Computed values

At the r2SCAN + SOC + Boltzmann transport with a constant mean free path level, Al₂Sr in Imma (DFT-r2SCAN optimised structure, a0 < c0 < b0) (remark: not checked against measurements) shows a three-axis average of the transverse orbital MR at a field-mean free path product of 100 T nm of 2.5 %, a three-axis average of the transverse orbital MR at a field-mean free path product of 1000 T nm of 110 %, an ordinary (orbital) longitudinal magnetoresistance averaged over three axes at a field–mean-free-path product of 100 T nm of 0.58 % and an ordinary (orbital) longitudinal magnetoresistance averaged over three axes at a field–mean-free-path product of 1000 T nm of 12 %.
At the LAK on r2SCAN geometries level, an O atom (bonded to 3 Ga and 1 Zn; 2.90 Å from the defect) at an O vacancy (charge 0; the missing O was bonded to 3 Ga; nearest metals Ga at 1.6 Å, Ga at 1.8 Å, Ga at 2.4 Å, Zn at 2.7 Å and Ga at 3.5 Å) in amorphous In-Ga-Zn oxide (In:Ga:Zn = 1:2:1) (remark: such values missed their lab check; a learned potential made the glass) shows a ¹⁷O C_Q of 2.74 MHz.
According to r2SCAN on r2SCAN+rVV10 geometries, a free-standing (101) film of 8 cation layers cut from polar orthorhombic (Pca21) Hf0.5Zr0.5O2 (polar axis c, Hf and Zr in alternate planes, with 4 H2O taken up on each face and 1 × (H⁺ taken off on the positive face and H⁺ added on the negative face) per 37 Å² cell) (remark: not checked against measurements) has a surface energy per unit area (mean of both faces, relative to the crystal and free H2O at 0 K) of -0.49 J m⁻², an E_form from bulk monoclinic P21/c and free molecular H₂O at 0 K of -85.1 meV per cation, a bulk energy difference ΔE, parent phase minus monoclinic (P21/c) phase of 54.6 meV per cation and an E_ads(H₂O) per cell vs. the bare slab (negative = favourable) of -11.199 eV.
At the DFT-HSE06 level, W on Si's site in 4H-SiC in P63mc (4H polytype, charge -1, spin 3/2, on the hexagonal site of Si, about C3v symmetry, nucleus: C with 3 Si at 1.84 to 1.85 Å and 1 W at 2.09 Å, 2.09 Å from the atom with the most spin) shows an A(¹³C) principal value (smallest in magnitude) of -7.45 MHz, a ¹³C hyperfine tensor eigenvalue with the second-largest absolute value of -8.47 MHz, an A(¹³C) principal value (largest in magnitude) of -8.47 MHz and a core contribution to A_iso(¹³C) of -0.59 MHz.
At the harmonic transition-state theory on rev-vdW-DF2 level, dissociation of adsorbed HCN into CH* and N* on Al-terminated Al₃Ta(110) (remark: this method missed its lab check on barriers) shows a base-10 logarithm of the forward reaction rate constant in s⁻¹ at 200 °C of 7.1, a base-10 logarithm of the forward reaction rate constant in s⁻¹ at 300 °C of 8.2, a base-10 logarithm of the forward reaction rate constant in s⁻¹ at 400 °C of 9.0, a log10 of the reverse rate constant in s⁻¹ at 300 °C, per site at unit coverages of 4.0 and a log10 γ at 300 °C, γ = reaction probability per gas-surface collision of 0.0.
According to ωB97X-D3(BJ), gaseous CrF3⁺ (triplet, cation of: chromium trifluoride) has a harmonic frequency 1 of 6 (lowest to highest) of 147 cm^-1, a harmonic frequency 2 of 6 (lowest to highest) of 215 cm^-1, a harmonic frequency 3 of 6 (lowest to highest) of 220 cm^-1, a harmonic frequency 4 of 6 (lowest to highest) of 806 cm^-1, a harmonic frequency 5 of 6 (lowest to highest) of 944 cm^-1 and a harmonic frequency 6 of 6 (lowest to highest) of 945 cm^-1.
According to scalar-relativistic r2SCAN, a free pair of neutral manganese and rhenium atoms (lowest-energy electronic solution found) has an E_HOMO at R = 0.7 Å of -4.66 eV, an E_HOMO at R = 0.8 Å of -4.33 eV, an E_HOMO at R = 0.9 Å of -4.29 eV, an E_HOMO at R = 1 Å of -4.27 eV, an E_HOMO at R = 1.1 Å of -3.52 eV and an E_HOMO at R = 1.2 Å of -3.55 eV.
At the DFT-HSE06 level, Ba on the Si site (Ba_Si) in β-silicon nitride (remark: a further charge may be stable) shows a highest stable defect charge state of 0.00 e and a lowest charge state that is stable of -2 e.
According to r2SCAN+rVV10, a full inhibitor layer of ethanol (bound by EtOH + OH* → C2H5O* + H2O) on amorphous Al₂O₃ film surface with an areal OH density of 7.2/nm² (A = 1.11 nm², θ = 5.4 molecules nm⁻²) (remark: one patch of a glass that a learned potential made; the slab has a lower form) has a highest occupied Kohn-Sham eigenvalue of the slab, measured from the vacuum level of -5.67 eV and an energy of the slab's lowest empty electronic level with the vacuum level at zero of -1.81 eV.
According to optB88-vdW//rev-vdW-DF2, Ni/Si-terminated NiSi(111) with adsorbed SiHCl₃ (remark: the same calculation in rev-vdW-DF2 missed its lab check) has an adsorption energy E_ads (negative = bound) of -0.50 eV and a formation energy referenced to gas-phase HCl, SiH₄ and H₂ of -2.99 eV.
At the PBEsol ΔSCF on HSE06+D3(BJ) geometries level, an O atom (bonded to 4 Hf at 2.09 to 2.71 Å; 2.7 Å from the defect's centre; 3.4 Å into the amorphous HfO2 from the interface) at an O dangling bond (backed by one Hf) (charge -1; 2.0 Å into the amorphous HfO2 from the interface) in a stack of a-HfO₂ on monolayer MoS₂ (remark: atoms' shifts narrowly missed their lab check; one small model of the interface) shows an O 1s CLS vs. the same atom with the defect absent of -0.22 eV, an initial-state contribution to the O 1s core-level shift relative to the same atom without the defect of -0.20 eV and a final-state contribution to the O 1s core-level shift relative to the same atom without the defect of -0.02 eV.
According to PBE0-D3(BJ), gaseous ScCl2(OiPr) has a dipole moment of 3.68 D, an ε_HOMO of -8.44 eV, a calculated HOMO–LUMO gap of 6.01 eV, a ZPE of 263.6 kJ mol⁻¹, a S°(298 K) of 441 J/(mol K) and a harmonic wavenumber of the most intense infrared absorption of 1204 cm^-1.
At the DLPNO-CCSD(T)/CBS//B3LYP-D4 plus ωB97M-V/SMD solvation level, the aqueous cleavage of the Si-O bond of Si(OH)3-OH by HF2⁻ (1 further explicit water, etchant at 1 mol/L, associative path) (remark: this method missed its lab check; with so few waters the separated reactants lie too high, so the etchant seems too reactive) shows a ΔGRC relative to isolated reactants (T = 25 °C) of 7.3 kJ mol⁻¹, a Gibbs energy of activation Δ‡G for TS1 measured from the isolated reactants (formation of the Si-F bond, 25 °C) of 36.7 kJ mol⁻¹, a ΔG(INT) vs. separated reactants (adduct, 25 °C) of 21.1 kJ mol⁻¹, a ΔG(separated reactants → TS2) for Si–O bond cleavage with transfer of hydrogen at 25 °C of 26.7 kJ mol⁻¹ and a Gibbs free energy change from the separated reactants to the product complex at 25 °C of -4.4 kJ mol⁻¹.
At the DFT-PBEsol level, Mn on the Al site (Mn_Al) in wurtzite aluminum nitride (+2 charge state with 2 unpaired e⁻) shows an on-site IFC of Mn (softest axis) of 25.0 eV/Å², an on-site force constant of Mn along the intermediate principal axis of 29.6 eV/Å² and a maximum principal value of the onsite force-constant tensor Φii of the manganese atom of 29.6 eV/Å².
At the r2SCAN ΔSCF on r2SCAN+rVV10 geometries level, an F atom (bonded to Si of the surface) of reacted hexafluorobutadiene (split into C5H3F5 (with CH3 from the slab, with no bond to the surface) and F (on Si)) on CH₃-terminated amorphous SiO₂ (4.1 Si-CH₃ nm⁻²) (adsorbed at a surface density of 0.69 × 10¹⁴ per cm²) (remark: not checked against measurements; one small patch, and a learned potential made the glass; other products may be lower) shows a F 1s XPS peak shift on the binding-energy scale (zero at F bonded to C in gas-phase C₄F₆, with its heavy neighbor 1.35 Å away) of -1.36 eV, an initial-state part of the F 1s shift (relative to F bonded to C in gaseous C4F6, 1.35 Å from its heavy neighbour) of -1.01 eV and a final-state (screening) part of the F 1s shift (relative to F bonded to C in gaseous C4F6, 1.35 Å from its heavy neighbour) of -0.35 eV.
At the DFT-r2SCAN level, a vacant O site (Va_O) in zirconium silicate in I4₁/amd (ground-state configuration in each charge state) (remark: not checked against measurements) shows a trace of the relaxation volume tensor for q = -1, EF at the VBM of -0.1 Å3 and a relaxation volume of the defect with charge -1, electron chemical potential at the CBM of -4.5 Å3.
According to transition-state theory with Eckart tunneling on ωB97M-V//ωB97X-D3(BJ), the gas-phase reaction Hf(CH3)2Cp2 + SiH(OSiH3)3 → Hf(Si(OSiH3)3)(CH3)Cp2 + CH4 (second reactant: a molecular model of a hydride; surface modeled: silica) (remark: not checked against measurements) has a log10 of the fraction of collisions leading to reaction at 100 °C (high-pressure limit) of -24.0, a log10 of the fraction of collisions leading to reaction at 200 °C (high-pressure limit) of -20.6, a log10 of the fraction of collisions leading to reaction at 300 °C (high-pressure limit) of -18.4 and a log10 of the fraction of collisions leading to reaction at 400 °C (high-pressure limit) of -16.8.
At the r2SCAN-D4//ωB97X-D3(BJ) level, the gas-phase dissociation In(C5Me5)Me → In(C5Me5) + CH3 (remark: not checked against measurements) shows a bond dissociation energy D_0 of 0.29 eV.
At the B3LYP-D4/C-PCM with no outer waters level, [Si(C₆H₆O₇)(OH)₂(H₂O)](aq) (trigonal bipyramidal, singlet, ligand bound by 1 alcohol O and 1 carboxyl O, protonated at carboxyl O ×2; ligand, in any protonation state: citrate) shows a bond distance d(O–H) for the H with the most positive atomic charge of 0.974 Å, a zero-point energy of 492.4 kJ mol⁻¹ and a Si coordination number of 5.
At the r2SCAN-D4/SMD//B3LYP-D4 level, HBr + Zn(OH)(OZn(OH)(H₂O)₂)(H₂O)₂ → ZnBr(OH)(H₂O)₂ + Zn(OH)₂(H₂O)₂ in aqueous solution (solutes in molecular (undissociated) form, 1 M in pure water, implicit solvation only) (remark: checked against only a few measurements) shows a reaction Gibbs energy ΔrG at 25 °C of -56.0 kJ mol⁻¹.
According to RPBE//r2SCAN+rVV10, the reaction SiH3Cl(g) → SiH2Cl* + H* (dissociative adsorption) at two neighbouring rebonded atoms at a step's foot (bare Si and bare Si) on clean Si(001)-2×1 with rebonded SB steps (4.73 nm² cell) (remark: not checked against measurements; a structure isn't fully relaxed; its electronic state is in doubt; the steps were kept buckled, though a level form with spins is lower in some methods) has an overall reaction energy, from the separated reactants to the product of -1.70 eV.
According to rev-vdW-DF2, acac adsorbed on Si-terminated CoSi2(111) (acac: acetylacetonate) (remark: this method missed its lab check) has a formation energy referenced to gas-phase CH₄, H₂O and H₂ of 4.35 eV.
According to r2SCAN+rVV10, a pseudomorphic Zn monolayer on Cu(111) (remark: the added element's arrangement is assumed) has a workfunction of 4.69 eV.
At the transition-state theory with Eckart tunneling on ωB97M-V//ωB97X-D3(BJ) level, the gas-phase abstraction Ru(C6H6)(chd) + OH → Ru(cyclo[CH2CHCHCHCHCH])(C6H6) + H2O (chd: 1,3-cyclohexadiene) (remark: not checked against measurements; in ωB97M-V at 300 °C it's limited by collisions, so only an upper bound; part of the path wasn't followed, so the barrier may be higher; overstated, as the saddle lies below the reactants) shows a log10 rate constant (cm3 molecule-1 s-1, 100 °C, high-P limit) of -9.3, a log10 rate constant (cm3 molecule-1 s-1, 200 °C, high-P limit) of -9.2, a log10 rate constant (cm3 molecule-1 s-1, 300 °C, high-P limit) of -9.3 and a log10 rate constant (cm3 molecule-1 s-1, 400 °C, high-P limit) of -9.6.